Simulation summary

We ran HSE06 hybrid DFT on a neutral Pd-site vacancy (site 3 of 3) in Cu3Pd5 (Cmmm, No. 65) (32-atom cell, Pd-rich) (remark: doubtful: it includes the strain energy of another functional's geometry) and found that its defect formation energy is 1.24 eV.
We ran DFT (PBEsol) on a neutral Ti-site vacancy in Al2Nb2Ti (P4/mbm, No. 127) (30-atom cell, from the pure elements) and found that its defect formation energy is 3.87 eV.
When a neutral C interstitial in MgAg2Sn (P4/mmm) (32-atom cell, from the pure elements) is calculated with optB88-vdW (remark: doubtful: it includes the strain energy of another functional's geometry), the defect formation energy is 3.24 eV.
We ran r2SCAN+D4 on a neutral Te-site vacancy in Al2Se3TeZn (P1, No. 1) (35-atom cell, from the pure elements) (remark: doubtful: it includes the strain energy of another functional's geometry) and found that its defect formation energy is 3.10 eV.
We ran OFR2 on a neutral Ti-site vacancy (next to 3 C, 2 N and 1 O) in C4N3OTi8 (R-3m, No. 166) (32-atom cell, from the pure elements) (remark: doubtful: it includes the strain energy of another functional's geometry) and found that its defect formation energy is 4.94 eV.
We ran SevenNet-l3i5 (machine-learned potential) on a neutral Pd vacancy in Rb2PdF3Br (Amm2) (28-atom cell, from the pure elements) and found that its defect formation energy is 1.94 eV.
We ran DFT (PBEsol) on a neutral S-site vacancy (next to 1 Pt and 2 Sn) in a sheet of PtS6SnTa (27-atom cell, from the pure elements) and found that its defect formation energy is 0.38 eV.
We ran HSE06 hybrid DFT on a neutral Cd self-interstitial in Cd4HfO8Sn (P2/m, No. 10) (28-atom cell, from the pure elements) (remark: doubtful: it includes the strain energy of another functional's geometry) and found that its defect formation energy is 4.96 eV.